Q: What does SevenNet-0 (machine-learned potential) give for cubic silver yttrium gold chloride Ag<sub>2</sub>YAuCl<sub>6</sub> in Fm-3m?
A: The formation enthalpy is -0.84 eV/atom.

Task: estimate the vdW-DF result for InGa5N6 in P3m1.
Answer: formation enthalpy -0.43 eV/atom

Task: estimate the PET-OMAD-S (machine-learned potential) result for orthorhombic Nb<sub>3</sub>Hf<sub>2</sub>CN<sub>4</sub> in Immm.
Answer: formation enthalpy -1.36 eV/atom

Task: estimate the LDA result for CuSnAl2S5 in P3m1 (remark: doubtful: it includes the strain energy of another functional's geometry).
Answer: formation enthalpy -0.76 eV/atom

Q: What does LDA give for monoclinic Hf<sub>2</sub>Si<sub>2</sub>SO<sub>7</sub> in Cm (remark: doubtful: it includes the strain energy of another functional's geometry)?
A: The formation enthalpy is -3.17 eV/atom.

Q: What does PBEsol give for Hg4SeTe3 in I-42m?
A: The formation enthalpy is -0.18 eV/atom.

Task: estimate the optB88-vdW result for YInGaSb3 in C2/m (remark: doubtful: it includes the strain energy of another functional's geometry).
Answer: formation enthalpy -0.24 eV/atom

Q: What does PET-OMat-S (machine-learned potential) give for orthorhombic scandium niobium germanide ScNbGe<sub>2</sub> in Pmn2<sub>1</sub>?
A: The formation enthalpy is -0.56 eV/atom.

Q: What does PET-OMat-S (machine-learned potential) give for PdMg3 in Pm-3m?
A: The formation enthalpy is -0.35 eV/atom.

Q: What does PBEsol give for HfZrSi4N6 in P3m1?
A: The formation enthalpy is -0.83 eV/atom.

Task: estimate the MACE-MPA-0 (machine-learned potential) result for trigonal potassium zirconium tungsten chloride K<sub>2</sub>ZrWCl<sub>6</sub> in P-3m1 (remark: doubtful: it relaxed to a cell whose proportions differ from the given one's by over 8%).
Answer: formation enthalpy -1.31 eV/atom

Task: estimate the r²SCAN result for hexagonal PtSSe in P6<sub>3</sub>mc (remark: doubtful: it includes the strain energy of another functional's geometry).
Answer: formation enthalpy 0.11 eV/atom

Task: estimate the PBEsol result for orthorhombic ZnMg<sub>7</sub>Se<sub>6</sub>Te<sub>2</sub> in Amm2.
Answer: formation enthalpy -1.03 eV/atom

Task: estimate the LAK result for hexagonal Th-Ir-Al compound ThIrAl in P-62m (remark: doubtful: it includes the strain energy of another functional's geometry).
Answer: formation enthalpy -1.10 eV/atom

Q: What does PET-OMAD-S (machine-learned potential) give for orthorhombic magnesium titanium hydride MgTiH<sub>3</sub> in Cmcm?
A: The formation enthalpy is -0.25 eV/atom.

Q: What does LDA give for cubic Na-Cd compound NaCd<sub>2</sub> in Fd-3m (remark: doubtful: it includes the strain energy of another functional's geometry)?
A: The formation enthalpy is -0.07 eV/atom.
When NaCd2 (γ) is measured, the formation enthalpy is -0.121 eV/atom.

Q: What does revTPSS give for Hg3Al in I4/mmm (remark: doubtful: it includes the strain energy of another functional's geometry)?
A: The formation enthalpy is 0.11 eV/atom.

Task: estimate the PW91 result for a two-dimensional crystal of InSbSTe<sub>2</sub> (remark: doubtful: it includes the strain energy of another functional's geometry).
Answer: formation enthalpy -0.19 eV/atom

Task: estimate the MACE-MPA-0 (machine-learned potential) result for hexagonal ReSTe in P6<sub>3</sub>mc (remark: doubtful: it includes the strain energy of another functional's geometry).
Answer: formation enthalpy 0.02 eV/atom

Q: What does SevenNet-0 (machine-learned potential) give for monoclinic NaOH in P2<sub>1</sub>/m?
A: The formation enthalpy is -1.36 eV/atom.
In the lab, NaOH (Cmcm) shows a formation enthalpy of -427 kJ/mol (298 K).

Q: What does SevenNet-0 (machine-learned potential) give for orthorhombic calcium oxide CaO<sub>3</sub> in Pmm2 (remark: doubtful: it relaxed to a cell whose proportions differ from the given one's by over 8%)?
A: The formation enthalpy is -0.95 eV/atom.

Task: estimate the SCAN result for CsAsBr4 in Cmmm (remark: doubtful: it includes the strain energy of another functional's geometry).
Answer: formation enthalpy -1.04 eV/atom

Q: What does SCAN give for cubic K<sub>2</sub>SeBr<sub>6</sub> in Fm-3m (remark: doubtful: it includes the strain energy of another functional's geometry)?
A: The formation enthalpy is -1.14 eV/atom.

Q: What does revPBE give for tetragonal Hf<sub>2</sub>Si<sub>2</sub>PI in P4mm?
A: The formation enthalpy is -0.55 eV/atom.

Task: estimate the WC result for trigonal W<sub>3</sub>TiCN<sub>3</sub> in P3m1 (remark: doubtful: it includes the strain energy of another functional's geometry).
Answer: formation enthalpy -0.53 eV/atom

Q: What does PBEsol give for rhombohedral yttrium aluminum oxide YAl<sub>3</sub>O<sub>6</sub> in R3?
A: The formation enthalpy is -3.21 eV/atom.

Q: What does r²SCAN give for monoclinic tantalum zirconium titanium oxide TaZr<sub>2</sub>TiO<sub>8</sub> in C2/m (remark: doubtful: it includes the strain energy of another functional's geometry)?
A: The formation enthalpy is -3.43 eV/atom.

Q: What does PBE give for tetragonal Sn<sub>2</sub>STe in P4/mmm (remark: doubtful: it includes the strain energy of another functional's geometry)?
A: The formation enthalpy is -0.26 eV/atom.

Task: estimate the LAK result for tetragonal titanium tantalum nitride TiTaN<sub>2</sub> in P4/mmm (remark: doubtful: it includes the strain energy of another functional's geometry).
Answer: formation enthalpy -1.36 eV/atom

Q: What does PET-OMat-S (machine-learned potential) give for rhombohedral Pt<sub>4</sub>SiGe<sub>3</sub> in R3?
A: The formation enthalpy is -0.38 eV/atom.

Q: What does PBE give for K2TaNbO6 in Fm-3m?
A: The formation enthalpy is -2.61 eV/atom.

Task: estimate the PBE+D3(BJ) result for hexagonal WTaS<sub>2</sub>Se<sub>2</sub> in P-6m2.
Answer: formation enthalpy -0.84 eV/atom